DFT results

- O2BrF (Cc, No. 9): SevenNet-l3i5+D3(BJ) (machine-learned potential) atomic volume 16.2 Å3/atom
- NbSBr2 (C2): rev-vdW-DF2 atomic volume 26.1 Å3/atom